We ran SevenNet-0 (machine-learned potential) on TiSiO4 (space group No. 113) and found that its mean atomic volume is 9.3 A^3/atom.
We ran DFT-r2SCAN on BaAgBiSe3 (space group No. 11) and found that its mean atomic volume is 29.3 A^3/atom.
We ran DFT-r2SCAN on ScPtNiGa (space group No. 186) and found that its mean atomic volume is 15.7 A^3/atom.
When Ti3SiO8 (space group No. 156) is calculated with DFT-r2SCAN, the mean atomic volume is 22.3 A^3/atom.
When CoSi (space group No. 14) is calculated with DFT-PBEsol, the mean atomic volume is 10.6 A^3/atom.
We ran HISS on Rh4CuNiAl6 (space group C2/m) and found that its mean atomic volume is 12.8 A^3/atom.
When ZrNb3Fe4P4 (space group No. 6) is calculated with DFT-HSE06, the mean atomic volume is 12.6 A^3/atom.
When Y2AsTe (space group No. 12) is calculated with DFT-HSE06, the mean atomic volume is 26.7 A^3/atom.
When LaZr2Ir2 (space group No. 139) is calculated with DFT-PBEsol, the mean atomic volume is 22.2 A^3/atom.
When La2AsBi (space group No. 166) is calculated with DFT-PBEsol, the mean atomic volume is 31.7 A^3/atom.
When W3RuIr2 (space group No. 123) is calculated with DFT-PBEsol, the mean atomic volume is 14.7 A^3/atom.
We ran HSE12s on In3CuAl3Ge2 (space group No. 189) and found that its mean atomic volume is 19.5 A^3/atom.
When Mn8CN (space group No. 225) is calculated with DFT-PBEsol (remark: doubtful), the mean atomic volume is 10.2 A^3/atom.
When Hf4CN2 (space group No. 1) is calculated with DFT-PBEsol, the mean atomic volume is 13.3 A^3/atom.
We ran r²SCAN+D3(BJ) on At (space group No. 64) and found that its mean atomic volume is 45.5 A^3/atom.
When Fe3Co2 (space group No. 123) is calculated with DFT-r2SCAN, the mean atomic volume is 11.5 A^3/atom.